Simulation summary

r²SCAN gives rhombohedral Sc4AgNi2Zn (space group R-3m, no. 166) a volume per atom of 17.4 Å³/atom. vdW-DF predicts that WTiTe4 (space group Cmm2) has a calculated band gap of 0.00 eV. HSE predicts that tetragonal LaNi2S4 (space group I4_1/a, no. 88) (ferromagnetically ordered) has a volume per atom of 19.4 Å³/atom. GGA-PBEsol gives orthorhombic K2LiP (space group Cmcm, no. 63) an electron effective mass of 0.19 m_e. HSE12 gives tetragonal SbOBr (space group P4/nmm, no. 129) (biaxially strained by +1.5% in the (001) plane) an electron effective mass of 0.35 m_e. HSE gives tetragonal Hf9Ni11 (space group I4/m, no. 87) a near-Fermi-level density of states (DOS, window half-width ≈ 0.4 eV) of 0.428 states/eV per atom. PET-OMat-S (machine-learned potential) predicts that monoclinic HfSi3O8 (space group C2/m, no. 12) has a volume per atom of 9.1 Å³/atom. r2SCAN+rVV10 gives Ta2MoAl7Co (space group Cm) a calculated band gap of 0.00 eV. r2SCAN+D4 predicts that triclinic C6H8Cl6Cu2N4 (space group P-1, no. 2) ((001) biaxial strain, ε_∥ = -2.4%, ε_⊥ = 0) (remark: not the ground state) has a maximum atom-resolved spin moment of 0.580 Bohr magnetons. DFT-LDA gives rhombohedral H6SeSBr2 (space group R3m, no. 160) (biaxially strained by +0.5% in the (0001) plane) an electron effective mass of 0.31 m_e. GW (G0W0 from r2SCAN) predicts that orthorhombic LiTaS3 (space group Pnma, no. 62) has a calculated smallest direct gap of 1.344 eV. PBEsol+DMFT gives tetragonal SrRhHgGa2 (space group P4/mmm, no. 123) a largest persistent d-electron local moment in the paramagnet of 0.053 Bohr magnetons, a maximum short-time (τ = 0) d-shell moment of 1.121 Bohr magnetons and a m*/m_band of 1.027.